Computed values

Q: What does PBEsol give for the band of the C-C stretch of CH3 bonded to C (one mode per cell) at the reacting site after the step O-H* + Hf(MeCp)2Me(OMe) → O-Hf(MeCp)2(OMe)* + CH4 on surface-hydroxylated α-Al2O3(0001) with bridge-bonded OH at an areal density of 15.3 nm⁻² (simulation cell of 1.4 nm²) (remark: not checked against measurements; the product may have lower forms; rough, from few k-points)?
A: The per-cell infrared absorption intensity summed over x and y in the surface plane is 6.6 km/mol.

Task: estimate the PBEsol result for the band of the Ge-Si stretch of SiH3 bonded to Ge (mixed with the motion of the slab's own bonds; one mode per cell) at the reacting site before the step SiH3* → SiH* + H2(g) (at two bonded surface atoms (Ge-SiH3 and Ge-H)) on Si(110) covered with hydrogen except at the reacting site (simulation cell of 1.3 nm²) (remark: not checked against measurements).
Answer: IR intensity per cell with the field normal to the surface 0.0 km/mol

Q: What does rev-vdW-DF2 give for the band of the bend of OH bonded to Si (the lower in wavenumber of 2 such; one mode per cell) at the reacting site after the step O-HfCl3* + NH3 → O-HfCl2(NH2)* + HCl (earlier: HfCl4 binds at O-H and loses Cl as HCl) on hydroxylated α-cristobalite SiO2(101) (single silanols, 4.9 OH/nm²) (simulation cell of 1.6 nm²) (remark: not checked against measurements; the product may have lower forms; less sure, as it couples to atoms that were held)?
A: The IR intensity per cell with the field normal to the surface is 39 km/mol.

Task: estimate the rev-vdW-DF2 result for the band of the bend of SiH bonded to Cl and two Ge (the higher in wavenumber of 2 such; one mode per cell) at the reacting site before the step Cl* + H* → HCl(g) (with both atoms from the first of two neighbouring top atoms that aren't dimerised (SiH-Cl and SiH-H); each site atom also has an outer H) on otherwise H-covered Ge(001)-2×1, with its top layer of Si (simulation cell of 2.6 nm²) (remark: not checked against measurements).
Answer: IR intensity per cell with the field normal to the surface 16 km/mol

Q: What does PBEsol give for the band of the antisymmetric N-H stretch of NH2 bonded to Hf (one mode per cell) at the reacting site after the step N-HfCl3* + NH3 → N-HfCl2(NH2)* + HCl (earlier: HfCl4 binds at N-H and loses Cl as HCl) on (0001) face of beta-Si3N4 carrying 6.0 NH2 sites and 6.0 NH sites per nm² (simulation cell of 1.5 nm²) (remark: not checked against measurements; the product may have lower forms)?
A: The IR intensity per cell with the field normal to the surface is 0.2 km/mol.